Simulation summary

AuCs4Sb in #15 / r²SCAN / gold electric field gradient (Vzz) -15.5 ×10²¹ V/m² / ηQ(Au) 0.06 / magnitude of e²qQ/h at the Au site 205 MHz / highest nuclear quadrupole resonance frequency of gold 103 MHz
Os2CeB2 in #70 / r²SCAN / osmium electric field gradient (Vzz) 35.5 ×10²¹ V/m² / ηQ(Os) 0.44 / magnitude of e²qQ/h at the Os site 738 MHz / highest nuclear quadrupole resonance frequency of osmium 381 MHz
Pt4MgLa in #216 / r²SCAN / platinum electric field gradient (Vzz) -23.8 ×10²¹ V/m² / ηQ(Pt) 0.00
MgPtGa6 in C2/m / r²SCAN / platinum electric field gradient (Vzz) 12.5 ×10²¹ V/m² / ηQ(Pt) 0.76